Simulation summary

AlF6La (No. 225) (under uniaxial strain of +2% in the [110] direction) was studied in CHGNet 0.3.0 (machine-learned potential), where its strain-induced change in total energy equals 0.360 meV/atom and its longitudinal stress in uniaxial tension (+) or compression (−) equals 0.377 GPa. AgCu2O4 (No. 74) (ε_biax = -1.5% in the (010) plane) was studied in PET-OMat-S (machine-learned potential), where its strain-induced change in total energy equals 2.471 meV/atom and its direction-averaged in-plane stress σip (positive for tension) equals -2.000 GPa.